Formula; Case; Method; Remark; Ru 3d5/2 binding energy (referenced to the Fermi level, calibrated to one measured line) [eV]; Ru 3d5/2 BE shift from the substrate signal [eV]; Ru 3d5/2 initial-state shift vs. the substrate line [eV]; Core-hole screening contribution to the Ru 3d5/2 BE shift relative to the substrate signal [eV]
adsorbate-free Ru (0001) facet; "surface Ru atom (bonded to 9 Ru, and to F of the adsorbate; level with the adsorbate-free surface's top heavy atom; one of 9 alike) beside reacted ClF3 (split into Cl (on Ru) and 3 × F (on Ru)), areal coverage of 0.99 per square nanometer"; r2SCAN ΔSCF on r2SCAN+rVV10 geometries; "its lab check passed, but had no case like this; other products may be lower"; 279.73; -0.27; -0.19; -0.08